We ran PBEsol on diffusion of the pair of substitutional B and a vacancy on Si sites along the (110) twin boundary in MnP-type NiSi (remark: not checked against measurements) and found that its segregation energy from the same defect in bulk NiSi (negative if bound) is -1.07 eV.